Relaxed structures from a DFT study of these cases:
- C on O's site with added H near the interface of amorphous HfO2 on amorphous InGa3Zn2O8
- C on O's site near the interface of amorphous HfO2 on amorphous InGa3Zn2O8

They can include metastable forms and reference structures, such as a clean host or a free molecule. Learned potentials proposed many of the starting structures, and made any amorphous part.

A periodic cell (CGa30Hf40In10O159Zn20, charge +2), relaxed in r2SCAN:
260
Lattice="11 0 0 0 11 0 0 0 25.96" pbc="T T T"
O 6.219 8.409 0.029
Ga 0.847 4.878 0.121
O 0.642 1.328 0.407
Ga 1.805 9.418 0.56
O 4.168 0.032 0.702
Zn 4.704 1.915 0.752
O 4.481 5.807 0.806
O 10.269 5.877 0.927
O 0.363 8.257 0.872
O 3.422 8.521 0.97
In 9.81 2.415 1.112
O 7.752 9.925 1.289
Zn 7.314 0.817 1.603
O 1.8 5.616 1.604
O 7.175 5.841 1.681
Zn 7.07 8.001 1.776
In 9.822 9.791 1.784
O 1.251 10.438 2.011
Ga 1.497 1.317 2.126
O 3.206 2.159 2.121
Zn 5.649 4.655 2.055
Ga 0.482 6.853 2.224
Ga 4.44 9.881 2.173
O 6.111 2.676 2.258
O 0.632 3.074 2.334
O 9.021 7.746 2.344
O 9.331 0.849 2.518
Zn 2.543 3.973 2.498
Ga 8.874 5.701 2.497
In 3.447 6.836 2.529
O 9.058 3.775 2.674
O 5.835 0.109 2.844
O 5.213 8.149 2.886
O 1.688 7.943 3.098
Zn 4.727 1.835 3.395
O 4.165 4.865 3.363
Zn 7.648 2.872 3.649
O 10.622 5.875 3.572
Ga 10.92 4.06 3.744
Ga 1.475 9.683 3.801
O 3.432 10.18 3.765
O 10.401 9.62 3.918
O 1.155 0.841 4.07
Ga 6.914 10.604 4.232
O 8.183 6.044 4.294
O 1.861 4.081 4.547
In 9.227 7.876 4.49
O 7.286 8.854 4.525
In 10.07 0.714 4.592
Ga 5.622 7.959 4.692
O 3.128 6.761 4.835
O 7.977 0.988 4.951
O 6.537 3.602 5.003
O 3.924 1.77 5.146
O 10.347 2.902 5.062
Ga 3.426 5.027 5.122
In 1.896 2.199 5.444
Ga 7.168 5.217 5.53
Ga 3.969 10.699 5.503
O 5.783 6.414 5.657
O 1.639 9.329 5.659
O 5.82 10.924 5.669
Ga 2.728 7.941 6.134
O 4.514 8.669 6.095
Zn 5.103 2.978 6.189
O 9.751 7.89 6.485
O 10.4 0.141 6.618
Ga 7.071 0.824 6.679
Ga 10.419 3.411 6.844
O 3.925 4.405 6.794
Zn 0.057 9.304 6.805
O 7.987 5.109 7.197
O 10.628 5.173 7.184
O 1.048 2.587 7.256
Zn 5.537 7.379 7.328
O 6.283 2.239 7.505
C 3.581 10.81 7.466
Ga 9.191 6.505 7.558
O 9.129 2.414 7.681
O 2.05 7.423 7.76
O 4.648 0.042 8.04
O 7.92 10.778 7.976
O 7.363 7.544 8.125
Ga 9.651 0.68 8.194
Zn 0.94 5.874 8.323
In 7.64 3.568 8.649
O 0.465 9.688 8.721
Ga 4.104 4.645 8.762
O 4.519 6.665 8.798
Ga 7.67 9.178 8.874
Ga 2.243 10.264 8.857
Zn 1.716 2.524 8.992
O 3.7 2.833 9.113
Zn 5.337 1.679 9.203
O 10.186 6.796 9.2
O 5.924 4.585 9.454
Ga 2.863 7.365 9.505
O 2.403 5.411 9.595
O 3.428 9.127 9.799
O 1.933 0.713 9.95
O 9.779 0.884 10.025
Ga 10.794 8.584 10.047
O 7.083 2.053 10.074
In 6.246 6.595 10.097
O 9.017 9.185 10.153
O 6.383 8.95 10.264
O 8.793 4.129 10.447
O 1.325 7.665 10.648
O 1.07 3.098 10.701
Ga 9.496 5.829 10.69
O 4.844 0.673 10.774
Ga 4.809 9.863 10.834
Ga 8.184 0.9 11.005
Zn 0.417 0.36 11.058
O 8.046 6.839 11.089
In 3.252 1.916 11.233
Ga 1.802 4.723 11.418
Zn 7.206 3.457 11.565
O 3.516 3.954 11.669
O 10.927 5.269 11.687
Ga 7.911 8.758 11.68
O 5.026 6.668 11.801
O 0.114 9.53 11.858
In 10.229 3.089 12.015
O 7.641 10.6 12.177
O 8.277 2.043 12.497
Ga 4.675 5.043 12.503
Ga 1.127 7.964 12.527
O 4.691 9.383 12.548
O 10.938 1.22 12.746
O 2.097 6.24 12.847
O 2.774 0.839 12.937
O 6.213 4.155 12.946
Zn 5.718 7.907 13.246
O 1.244 3.634 13.283
O 10.576 7.333 13.417
O 7.612 8.143 13.36
Zn 10.36 10.365 13.439
Zn 3.451 10.146 13.691
O 9.67 4.136 13.813
Hf 0.231 5.441 13.878
Hf 7.361 0.751 14.085
Hf 1.489 1.84 14.091
O 2.104 8.568 14.065
O 4.289 5.203 14.358
Zn 8.919 7.367 14.563
O 5.674 1.997 14.679
Hf 3.151 6.862 14.74
O 8.908 10.635 14.695
Hf 5.757 3.991 15.018
O 4.905 7.866 14.993
O 0.547 10.821 15.03
O 8.387 2.077 15.334
O 6.091 10.58 15.269
O 1.645 5.585 15.384
O 2.938 2.35 15.486
O 7.35 5.015 15.585
O 10.064 5.883 15.62
O 3.282 10.51 15.575
O 0.265 2.245 15.696
Hf 9.146 3.999 15.829
Hf 9.898 0.818 16.081
Hf 4.561 0.96 16.104
O 7.919 7.826 16.162
Hf 1.522 9.438 16.171
Hf 6.143 8.832 16.429
O 2.655 7.638 16.61
O 10.958 8.068 16.683
O 5.384 3.947 17.002
Hf 1.785 2.973 17.131
O 10.944 4.096 17.099
Hf 0.665 6.174 17.084
O 10.146 10.353 17.466
O 5.923 1.207 17.586
O 5.458 7.175 17.569
O 8.426 4.252 17.736
Hf 9.117 8.471 17.728
Hf 6.845 5.616 17.776
O 9.489 1.813 17.858
O 3.472 1.866 17.879
O 4.927 9.707 17.922
O 7.49 9.698 17.861
O 2.121 10.042 17.917
O 2.171 4.794 18.021
Hf 3.663 8.07 18.431
O 1.02 1.739 18.526
O 8.228 6.833 18.688
Hf 5.252 2.841 18.768
Hf 10.029 3.631 18.918
O 10.738 5.752 18.925
O 1.635 7.496 18.994
Hf 10.056 0.398 19.221
Hf 6.383 10.93 19.176
Hf 2.661 0.482 19.302
O 6.074 4.756 19.407
O 10.117 8.437 19.534
O 3.815 6.436 19.655
O 6.89 2.096 19.778
Hf 1.762 5.6 19.918
O 4.612 0.925 19.982
O 3.248 9.409 20.093
O 8.333 10.799 20.083
O 0.754 10.789 20.187
O 0.722 3.871 20.327
O 8.859 4.526 20.312
O 9.85 2.056 20.435
O 4.171 3.434 20.415
Hf 9.441 6.512 20.45
Hf 0.954 8.767 20.492
O 6.104 9.738 20.884
O 2.359 1.57 21.13
Hf 4.726 5.321 21.139
Hf 7.567 3.26 21.255
O 0.383 6.794 21.281
O 8.024 7.69 21.323
Hf 0.551 2.246 21.505
O 2.647 5.6 21.745
Hf 8.048 9.646 21.768
Hf 4.362 9.041 21.857
O 10.209 9.471 21.917
Hf 4.207 1.993 21.965
O 6.611 4.909 21.98
O 5.258 7.171 21.998
O 2.264 8.455 22.143
O 6.213 2.14 22.515
O 9.102 5.756 22.54
O 4.25 10.959 22.54
O 8.703 2.772 22.889
O 4.212 3.954 22.878
Hf 7.183 6.694 22.939
O 0.512 3.446 23.108
Hf 1.616 6.786 23.053
O 0.405 0.933 23.238
O 7.04 8.756 23.418
O 8.59 10.783 23.465
Hf 10.61 10.158 23.704
Hf 9.697 4.32 23.781
O 3.183 1.716 24.047
O 0.326 8.23 23.971
O 4.225 8.907 24.029
Hf 7.136 2.231 24.374
O 3.056 6.354 24.434
O 0.263 5.805 24.478
O 5.732 5.983 24.482
Hf 3.909 10.841 24.554
Hf 1.278 2.154 24.662
Hf 4.116 4.509 24.722
O 6.077 0.346 24.804
O 8.351 6.839 24.778
O 8.017 4.029 24.927
O 1.91 10.329 24.948
Hf 7.453 9.878 25.086
O 5.462 3.085 25.392
Hf 10.149 7.384 25.359
Hf 4.569 7.466 25.407
O 9.555 9.46 25.439
O 10.661 3.498 25.508
O 2.322 3.825 25.484
Zn 7.206 5.541 25.761
O 8.226 1.454 25.954

A periodic cell (CGa30Hf40In10O159Zn20), relaxed in r2SCAN:
260
Lattice="11 0 0 0 11 0 0 0 25.96" pbc="T T T"
O 6.281 8.432 0.038
Ga 0.84 4.902 0.117
O 0.706 1.359 0.419
Ga 1.849 9.423 0.572
Zn 4.797 1.842 0.747
O 4.444 5.838 0.664
O 4.194 10.958 0.654
O 10.297 5.883 0.927
O 0.419 8.243 0.88
O 3.451 8.504 0.974
In 9.837 2.407 1.087
O 7.773 10.001 1.322
O 1.845 5.621 1.548
Zn 7.357 0.907 1.687
O 7.175 5.809 1.783
Zn 7.125 7.987 1.774
In 9.863 9.806 1.775
Zn 2.721 3.888 2.044
O 1.274 10.436 2.022
O 3.244 2.031 2.071
O 6.138 2.465 2.14
Ga 1.501 1.314 2.232
Ga 0.556 6.833 2.24
Ga 4.45 9.833 2.176
O 9.069 7.772 2.304
O 0.735 3.097 2.363
O 9.557 0.826 2.456
O 8.922 3.726 2.456
Ga 8.979 5.619 2.479
In 3.534 6.719 2.522
Zn 6.04 4.386 2.596
O 5.79 0.013 2.861
O 5.251 8.084 2.867
O 1.78 7.889 3.113
O 4.159 4.726 3.18
Zn 4.762 1.722 3.405
O 10.737 5.759 3.526
Ga 1.502 9.637 3.785
O 3.416 10.107 3.77
Ga 0.262 4.021 3.902
O 10.476 9.592 3.918
Zn 8.19 2.782 3.972
O 1.234 0.829 4.199
O 8.364 6.095 4.265
Ga 6.918 10.667 4.269
In 9.255 7.949 4.481
In 10.149 0.678 4.611
Ga 5.726 7.939 4.643
O 7.322 8.907 4.554
O 8.054 0.985 4.738
O 6.678 3.794 4.655
O 3.108 6.388 4.78
O 4.069 2.57 4.947
O 10.059 3.006 4.96
O 1.738 3.818 4.98
Ga 3.426 4.583 5.012
Ga 7.35 5.271 5.473
O 5.947 6.418 5.584
O 1.682 9.131 5.628
Ga 3.829 10.202 5.617
O 5.633 10.91 5.551
In 2.278 1.812 5.886
Ga 2.649 7.597 6.006
O 4.46 8.444 5.999
Zn 5.436 3.21 6.117
O 9.728 7.904 6.503
O 10.265 0.03 6.629
Ga 10.416 3.412 6.756
O 4.155 4.557 6.838
Zn 0.109 9.267 6.818
Ga 6.24 0.511 7.133
C 3.289 0.194 7.184
O 7.995 5.1 7.185
O 10.615 5.179 7.15
O 0.904 2.527 7.308
Zn 5.506 7.131 7.289
O 6.343 2.306 7.476
Ga 9.217 6.494 7.559
O 9.136 2.486 7.698
O 2.03 7.288 7.699
O 4.549 0.394 7.936
O 7.673 10.724 8.024
Ga 9.414 0.713 8.08
O 7.33 7.464 8.165
Zn 0.946 5.76 8.316
In 7.64 3.566 8.654
Ga 4.096 4.674 8.738
O 0.558 9.634 8.692
Ga 2.291 10.402 8.671
O 4.504 6.676 8.845
Ga 7.64 9.099 8.897
Zn 1.592 2.512 9.012
Zn 5.179 1.828 9.246
O 3.574 2.932 9.2
O 10.2 6.776 9.212
Ga 2.827 7.427 9.431
O 5.925 4.585 9.495
O 2.374 5.444 9.627
O 3.454 9.196 9.589
O 9.651 0.818 9.938
O 1.893 0.706 9.954
Ga 10.823 8.584 10.011
O 6.995 2.07 10.075
In 6.231 6.594 10.13
O 9.02 9.135 10.137
O 6.362 8.933 10.305
O 8.783 4.13 10.476
O 1.021 3.113 10.743
Ga 9.485 5.839 10.697
O 1.368 7.717 10.661
O 4.791 0.692 10.801
Ga 4.746 9.879 10.764
Zn 0.311 0.341 10.955
Ga 8.107 0.909 10.979
O 8.036 6.831 11.131
In 3.158 1.916 11.244
Ga 1.783 4.76 11.388
Zn 7.158 3.477 11.546
O 10.924 5.309 11.702
Ga 7.907 8.761 11.683
O 3.448 3.946 11.763
O 5.02 6.648 11.836
O 0.074 9.534 11.853
In 10.196 3.108 12.034
O 7.617 10.607 12.176
O 8.238 2.05 12.483
Ga 4.641 5.033 12.531
Ga 1.11 7.992 12.532
O 4.552 9.327 12.462
O 10.916 1.215 12.695
O 2.079 6.267 12.874
O 2.755 0.863 12.978
O 6.19 4.15 12.962
Zn 5.678 7.948 13.22
O 1.177 3.636 13.331
O 10.559 7.359 13.434
O 7.575 8.174 13.37
Zn 10.335 10.397 13.42
Zn 3.434 10.162 13.677
O 9.622 4.181 13.81
Hf 0.217 5.461 13.884
Hf 7.336 0.774 14.075
Hf 1.43 1.835 14.098
O 2.069 8.594 14.086
O 4.287 5.224 14.397
Zn 8.898 7.389 14.554
O 5.642 2.014 14.691
Hf 3.135 6.884 14.74
O 8.888 10.664 14.686
Hf 5.764 4.011 15.028
O 4.884 7.907 14.983
O 0.522 10.86 15.039
O 8.346 2.099 15.337
O 6.072 10.596 15.26
O 1.635 5.607 15.394
O 2.878 2.339 15.501
O 7.351 5.036 15.598
O 10.059 5.898 15.634
O 3.279 10.516 15.569
O 0.18 2.289 15.686
Hf 9.156 4.008 15.837
Hf 9.857 0.837 16.092
Hf 4.537 0.981 16.109
O 7.917 7.864 16.156
Hf 1.512 9.466 16.168
Hf 6.13 8.851 16.426
O 2.644 7.663 16.614
O 10.949 8.096 16.688
O 5.381 3.954 17.012
Hf 1.763 2.998 17.135
O 10.942 4.122 17.116
Hf 0.66 6.205 17.092
O 10.127 10.377 17.475
O 5.9 1.211 17.59
O 5.452 7.18 17.554
O 8.425 4.27 17.736
Hf 9.104 8.495 17.736
Hf 6.839 5.623 17.788
O 9.463 1.833 17.87
O 3.457 1.902 17.89
O 4.921 9.706 17.928
O 7.476 9.72 17.867
O 2.11 10.091 17.905
O 2.172 4.816 18.023
Hf 3.659 8.08 18.434
O 0.997 1.758 18.514
O 8.217 6.855 18.685
Hf 5.242 2.853 18.784
Hf 10.024 3.651 18.93
O 10.729 5.778 18.925
O 1.631 7.518 18.987
Hf 10.055 0.421 19.233
Hf 6.382 10.954 19.198
Hf 2.652 0.51 19.315
O 6.078 4.764 19.418
O 10.113 8.462 19.534
O 3.817 6.461 19.669
O 6.89 2.107 19.77
Hf 1.757 5.623 19.921
O 4.604 0.944 19.975
O 3.235 9.43 20.084
O 8.336 10.817 20.094
O 0.755 10.808 20.186
O 0.714 3.896 20.323
O 8.85 4.55 20.305
O 9.853 2.078 20.446
O 4.179 3.459 20.437
Hf 9.436 6.536 20.457
Hf 0.95 8.787 20.499
O 6.112 9.771 20.915
O 2.345 1.623 21.125
Hf 4.72 5.348 21.186
Hf 7.552 3.29 21.257
O 0.383 6.817 21.268
O 8.025 7.718 21.322
Hf 0.538 2.29 21.539
O 2.634 5.613 21.741
Hf 8.064 9.665 21.799
Hf 4.352 9.067 21.86
O 10.227 9.497 21.922
Hf 4.191 2.041 22.006
O 6.619 4.937 21.987
O 5.272 7.207 22.009
O 2.256 8.479 22.143
O 6.211 2.158 22.492
O 9.117 5.783 22.517
O 4.219 10.99 22.516
O 8.698 2.836 22.885
O 4.219 4.009 22.904
Hf 7.213 6.714 22.976
O 0.495 3.493 23.125
Hf 1.619 6.803 23.066
O 0.411 0.96 23.251
O 7.15 8.755 23.484
O 8.62 10.818 23.471
Hf 10.63 10.172 23.723
Hf 9.661 4.38 23.829
O 3.168 1.738 24.023
O 0.304 8.23 23.964
O 4.254 8.942 24.005
Hf 7.141 2.228 24.372
O 3.087 6.405 24.375
O 0.28 5.825 24.485
O 5.787 6.009 24.47
Hf 3.894 10.857 24.545
O 6.051 0.366 24.75
Hf 1.284 2.181 24.681
Hf 4.161 4.56 24.793
O 8.408 6.688 24.804
O 1.894 10.309 24.934
O 8.017 3.998 24.989
Hf 7.478 9.979 25.15
O 5.463 3.065 25.337
Hf 10.154 7.399 25.389
Hf 4.612 7.498 25.408
O 9.57 9.457 25.449
O 10.681 3.513 25.504
O 2.362 3.834 25.56
O 8.251 1.347 25.877
Zn 7.146 5.479 25.864

A periodic cell (CGa30Hf40In10O159Zn20, charge +3, net moment 1 μB), relaxed in r2SCAN:
260
Lattice="11 0 0 0 11 0 0 0 25.96" pbc="T T T"
Ga 0.885 4.925 0.138
O 5.739 8.956 0.282
O 0.69 1.332 0.37
Ga 1.733 9.365 0.428
O 4.029 0.171 0.598
O 0.542 7.972 0.584
Zn 4.63 2.007 0.735
O 4.425 5.785 0.701
O 10.099 5.798 0.83
O 3.309 8.473 0.967
In 9.788 2.404 1.106
O 7.853 9.822 1.321
Zn 7.118 7.972 1.439
Zn 7.393 0.721 1.616
O 1.704 5.625 1.673
O 7.164 5.928 1.674
Ga 4.632 9.802 1.775
In 9.903 9.839 1.781
O 1.05 10.343 1.887
Zn 5.535 4.766 1.985
Ga 1.475 1.305 2.086
O 3.147 2.217 2.143
O 5.925 2.807 2.228
Ga 0.327 6.909 2.167
O 0.565 3.053 2.326
Ga 8.876 5.632 2.4
O 9.518 7.781 2.389
Zn 2.519 4.031 2.539
O 9.304 0.835 2.556
O 5.863 0.102 2.731
O 8.968 3.739 2.657
In 3.353 6.992 2.662
O 5.309 7.989 2.841
O 1.518 7.901 3.223
Zn 4.667 1.768 3.333
O 3.435 10.101 3.317
O 4.1 5.074 3.392
Zn 7.448 2.957 3.504
O 10.492 5.787 3.587
Ga 1.471 9.723 3.713
Ga 10.901 4.006 3.755
O 1.171 0.812 3.97
Ga 6.86 10.436 4.131
O 7.923 6.163 4.213
Ga 6.404 7.404 4.181
O 10.555 9.666 4.151
O 7.59 8.807 4.352
In 9.517 7.807 4.487
In 9.978 0.695 4.64
O 1.866 4.094 4.555
O 7.839 0.737 5.047
O 6.462 3.576 4.996
Ga 3.843 10.595 5.037
O 10.364 2.834 5.076
O 3.133 6.901 5.072
O 3.87 1.521 5.152
Ga 3.388 5.119 5.179
In 1.844 2.17 5.404
O 5.622 10.444 5.546
Ga 7.109 5.147 5.594
O 2.221 9.695 5.615
O 5.795 6.493 5.661
Zn 5.054 2.859 6.175
Ga 2.646 8.018 6.355
O 9.861 7.829 6.509
O 10.486 0.197 6.678
Ga 6.831 0.449 6.66
O 3.978 4.364 6.773
Ga 10.433 3.406 6.853
Zn 10.913 9.365 6.918
O 10.62 5.175 7.144
O 1.093 2.658 7.237
O 7.987 5.043 7.19
O 4.257 8.805 7.157
O 6.219 1.994 7.428
Zn 5.623 7.301 7.361
Ga 9.187 6.465 7.592
O 9.149 2.435 7.706
O 1.945 7.396 7.897
C 4.079 9.903 7.865
O 7.948 10.645 7.936
O 7.44 7.472 8.135
Ga 9.569 0.703 8.188
O 5.094 10.567 8.15
Zn 0.902 5.787 8.379
In 7.59 3.454 8.621
O 0.583 9.604 8.745
Ga 4.117 4.559 8.759
O 4.524 6.562 8.824
Ga 7.694 9.102 8.919
Zn 1.734 2.458 8.961
Ga 2.374 10.106 8.978
Zn 5.306 1.501 9.144
O 3.727 2.742 9.09
O 10.182 6.718 9.225
O 5.943 4.497 9.467
O 2.394 5.306 9.612
Ga 2.865 7.224 9.608
O 1.984 0.635 9.873
O 9.762 0.822 10.018
O 7.054 1.945 10.046
Ga 10.832 8.522 10.069
O 3.42 8.963 10.082
In 6.241 6.504 10.152
O 9.06 9.109 10.176
O 6.421 8.845 10.307
O 8.776 4.043 10.448
O 4.808 0.566 10.746
O 1.115 2.965 10.708
Ga 9.488 5.742 10.696
O 1.29 7.537 10.694
Ga 4.889 9.772 10.944
Zn 0.441 0.351 11.011
Ga 8.179 0.841 11.014
O 8.05 6.758 11.113
In 3.26 1.858 11.21
Ga 1.802 4.6 11.446
Zn 7.148 3.392 11.518
O 3.549 3.894 11.663
O 10.927 5.161 11.686
Ga 7.956 8.68 11.705
O 5.008 6.639 11.844
O 0.173 9.513 11.858
In 10.184 3.044 12.03
O 7.692 10.532 12.195
O 8.23 2.005 12.497
Ga 4.658 5.001 12.534
Ga 1.148 7.928 12.545
O 10.934 1.195 12.717
O 4.872 9.423 12.683
O 2.763 0.788 12.915
O 6.236 4.148 12.939
O 2.128 6.191 12.873
O 1.275 3.6 13.262
Zn 5.769 7.831 13.299
O 10.601 7.274 13.401
O 7.657 8.069 13.379
Zn 10.371 10.361 13.414
Zn 3.477 10.121 13.678
O 9.685 4.099 13.854
Hf 0.257 5.39 13.874
Hf 7.37 0.724 14.094
Hf 1.495 1.799 14.083
O 2.141 8.548 14.062
O 4.322 5.158 14.394
Zn 8.951 7.293 14.568
O 5.678 1.986 14.688
Hf 3.17 6.821 14.745
O 8.944 10.642 14.702
Hf 5.833 3.975 15.005
O 4.92 7.821 15.027
O 0.583 10.866 15.025
O 6.108 10.578 15.286
O 8.369 2.079 15.351
O 1.671 5.529 15.387
O 2.923 2.303 15.485
O 0.229 2.315 15.649
O 7.408 5.011 15.616
O 10.1 5.865 15.633
O 3.324 10.487 15.566
Hf 9.203 3.972 15.881
Hf 9.916 0.855 16.07
Hf 4.576 0.956 16.114
O 7.927 7.861 16.126
Hf 1.562 9.46 16.144
Hf 6.147 8.842 16.429
O 2.644 7.616 16.609
O 10.98 8.101 16.62
O 5.439 3.987 17.01
Hf 1.802 3.006 17.118
O 10.968 4.098 17.149
Hf 0.709 6.209 17.05
O 10.181 10.405 17.457
O 5.954 1.228 17.588
O 5.469 7.191 17.59
Hf 9.141 8.558 17.624
Hf 6.824 5.618 17.747
O 8.457 4.312 17.818
O 7.513 9.754 17.824
O 3.508 1.911 17.875
O 9.512 1.867 17.859
O 4.945 9.726 17.927
O 2.166 10.054 17.893
O 2.203 4.829 18.007
Hf 3.663 8.095 18.423
O 1.05 1.745 18.487
O 8.23 6.919 18.612
Hf 5.292 2.854 18.767
O 10.768 5.788 18.868
Hf 10.044 3.681 18.965
O 1.64 7.54 18.999
Hf 10.079 0.444 19.219
Hf 6.412 10.944 19.179
Hf 2.687 0.517 19.281
O 6.123 4.779 19.43
O 10.13 8.515 19.454
O 3.819 6.452 19.642
O 6.936 2.142 19.791
Hf 1.774 5.64 19.895
O 4.652 0.949 19.971
O 3.251 9.446 20.084
O 0.794 10.833 20.146
O 8.358 10.823 20.087
Hf 9.462 6.658 20.22
O 0.76 3.895 20.283
O 4.2 3.455 20.407
O 9.863 2.104 20.454
O 8.992 4.662 20.542
Hf 0.966 8.825 20.502
O 6.158 9.705 20.863
O 2.388 1.613 21.109
Hf 4.721 5.327 21.122
Hf 7.58 3.314 21.278
O 0.331 6.806 21.26
O 8.188 7.643 21.447
Hf 0.585 2.301 21.508
O 2.637 5.618 21.722
Hf 4.361 9.092 21.819
O 10.27 9.567 21.84
Hf 8.128 9.66 21.771
Hf 4.226 2.036 21.969
O 6.659 4.989 21.996
O 5.225 7.201 21.953
O 2.244 8.478 22.127
O 6.238 2.203 22.521
O 4.306 10.996 22.492
O 4.25 4.03 22.876
Hf 7.025 6.799 22.926
O 8.669 2.881 22.956
Hf 1.58 6.79 23.03
O 0.526 3.493 23.107
O 0.438 0.986 23.208
O 7.008 8.806 23.423
O 8.66 10.728 23.473
O 8.887 6.115 23.704
Hf 10.727 10.17 23.695
O 0.194 8.181 23.821
O 3.214 1.726 23.994
Hf 9.718 4.295 23.958
O 4.209 8.909 23.963
Hf 7.103 2.23 24.426
O 3.082 6.415 24.387
O 0.347 5.787 24.502
O 5.825 6.14 24.539
Hf 3.97 10.851 24.51
Hf 1.324 2.175 24.641
Hf 4.113 4.568 24.75
O 6.125 0.345 24.767
O 1.878 10.288 24.822
Hf 7.577 9.85 25.11
O 8.087 3.938 25.195
O 5.452 3.113 25.346
Hf 10.028 7.369 25.257
Hf 4.5 7.519 25.415
O 10.727 3.474 25.531
O 2.361 3.845 25.482
O 9.758 9.602 25.475
O 8.037 7.646 25.608
Zn 7.372 5.638 25.698
O 8.246 1.341 25.951
